cubic ordered Mg$_{0.125}$Zn$_{0.875}$Se [#216], Rh$_{Zn}$, ordered alloy, Wyckoff position 4b, coordinated by 4 Se at an average distance of 2.47 Å by DD-RSH-CAM -> shortest Rh–Se bond length, q = +1 2.42 Å, off-center displacement of Rh (charge state +1) 0.04 Å, shortest Rh–Se bond length, q = 0 2.50 Å, off-center displacement of Rh (charge state 0) 0.02 Å, shortest Rh–Se bond length, q = -1 2.53 Å, off-center displacement of Rh (charge state -1) 0.20 Å